{"compound": "aqueous [Pt(C2H3N3)(OH)(H2O)2]⁺", "system": "square planar, singlet, ligand bound by 1 ring N, protonated at ring N; ligand, in any protonation state: 1,2,4-triazole", "method": "B3LYP-D4/C-PCM with no outer waters", "bond distance between the platinum centre and the N donor in the ligand ring [Å]": 1.990, "Pt–OH distance [Å]": 1.977, "shortest Pt–Ow bond distance [Å]": 2.086, "maximum Pt–O(water) bond length [Å]": 2.109}